Calculated properties

When surface-bound SiCl3CH2CHCH2 on PtSi (011) in the b < a < c axis setting, Si-terminated is calculated with rev-vdW-DF2 (remark: this method missed its lab check on binding energies), the harmonic free energy of adsorption at 10 Pa (200 °C) is -0.26 eV, the harmonic free energy of adsorption at 10 Pa (300 °C) is 0.05 eV and the harmonic free energy of adsorption at 10 Pa (400 °C) is 0.36 eV.

We ran r2SCAN on interstitial B at the Si-terminated CoSi2(111) ∥ N-terminated WC-prototype TaN(0001) coincidence interface (lowest-energy site, one solute atom per 0.86 nm², 7:12 surface unit cell match, twist angle 10.9°, TaN strain -2.2% and -2.2%) (remark: an idealized interface, with no sites tried inside the TaN; a lower structure may exist; the clean interface may be only metastable) and found that its shortest B-N distance from the solute is 1.40 Å, its Bader charge of the B solute is -0.20 e and its Voronoi volume of the B solute is 8.4 Å³.

We ran DD-RSH-CAM on interstitial As in β-Ga2O3 (C2/m) (remark: a lower state may be missing; the host's gap may be too wide; this method missed its lab check) and found that its transition level above valence band (+3/+1) is 3.95 eV, its transition level below conduction band (+3/+1) is 1.79 eV, its transition level above valence band (+1/-1) is 4.47 eV and its transition level below conduction band (+1/-1) is 1.27 eV.

We ran HSE06 on wz-GaN with a cation-site Lu concentration of 50% (no applied stress, one SQS realization with cell contents Ga24Lu24N48) (remark: the same calculation in r2SCAN+rVV10 missed its lab check) and found that its optical permittivity perpendicular to c is 5.45 and its optical permittivity along c is 5.64.

We ran r2SCAN with semicore states on an O atom (bonded to 3 In and 1 Ga at 1.89 to 2.32 Å) in a-InGaZnO4 (cooling rate 270 K/ps) (quenched, defect-free, sample ID 6) (remark: such values missed their lab check; a learned potential made the glass) and found that its quadrupole coupling C_Q of ¹⁷O is -4.19 MHz.

When the etch step (*O)2SiF2 + Cl2(g) → (*O)SiClF2 + *OCl (Cl2 breaking the Si-O back bond) on α-quartz SiO2(0001) with 9.7 geminal silanols per nm² (1.44 nm² cell) is calculated with transition-state theory on rev-vdW-DF2//r2SCAN+rVV10 (remark: r2SCAN+rVV10 missed its lab check on barriers; a lower path may exist), the log10 of the rate of crossing the barrier in s⁻¹ (from the gas at 1 Torr, per free site, 25 °C) is -36.8, the log10 of the rate of crossing the barrier in s⁻¹ (from the gas at 1 Torr, per free site, 250 °C) is -20.3, the log10 of the rate of crossing the barrier in s⁻¹ (from the gas at 1 Torr, per free site, 600 °C) is -11.3, the log10 of the rate constant of crossing the barrier in s⁻¹ (from the adsorbed state, 25 °C) is -32.0, the log10 of the rate constant of crossing the barrier in s⁻¹ (from the adsorbed state, 250 °C) is -13.5 and the log10 of the rate constant of crossing the barrier in s⁻¹ (from the adsorbed state, 600 °C) is -3.6.

We ran PBE0-D3(BJ)//ωB97X-D3(BJ) on gaseous RhCl2⁻ (triplet, anion of: rhodium dichloride) (remark: the singlet is spin-contaminated, so the true gap is probably about twice this) and found that its electronic energy of the singlet relative to the triplet is 0.41 eV.

When the reaction Si2H6(g) → Si2H5* + H* (dissociative adsorption; Si2H5 goes to the P atom and H to the Si atom) at the two atoms of one dimer (bare Si and bare P) on clean Si(001)-2×1 (2.36 nm² cell) is calculated with r2SCAN+rVV10, the length of the new Si-P bond in the product is 2.28 Å and the length of the new H-Si bond in the product is 1.49 Å.